Computed values

Formula & Space group & Case & Theory & Calculated electronic band gap [eV] & experimental value \\
\hline
In2CdF4 & I4/mmm & - & HSE06 hybrid DFT & 1.8 & - \\
YCo2P2 & I4/mmm & -0.8% biaxial strain in the (100) plane & vdW-DF-cx & 0.0 & - \\
O4ScTa & C2/c & - & HSE06 hybrid DFT & 5.4 & - \\
CaF6Si & R-3 & - & DD-RSH-CAM & 15.3 & - \\
SiC & P42/mnm & -2% uniaxial strain along [100] & GW (G0W0@r²SCAN) & 3.1 & unstrained SiC (phase not stated): band gap 2.86 eV (single crystal, 300 K, optical absorption) \\
CuFSrTe & P4/nmm & - & PBE0 & 3.3 & - \\
Ge5S2SnTe4 & Cm & - & optB88-vdW & 0.5 & - \\
HfNbTe6Zr & P3m1 & +0.8% biaxial strain in the (0001) plane & HSE06 hybrid DFT & 0.0 & - \\
BiSbZr2 & R3m & -2.25% uniaxial strain along [0001] & HSE06 hybrid DFT & 0.0 & - \\
La2O5Pd2 & P42/m & +1.5% shear strain between [001] and [110] & HSE06 hybrid DFT & 2.9 & - \\
Rb2MgCdF6 & Fm-3m & - & DFT (PBEsol) & 5.1 & - \\
MgS2SeZn2 & I-4m2 & - & WC & 1.8 & - \\